Simulation summary

Crystal; Space group; Case; Functional; Remark; Strongest binding with a neighbouring vacancy [eV]
θ-CuAl2; #140; dilute Sc impurity; r2SCAN; it replaces Al; 1.13
NbO; #221; dilute Sn impurity; r2SCAN; it replaces Nb; 1.32
rocksalt TiN; -; dilute Pd impurity; r2SCAN; it replaces Ti; 2.59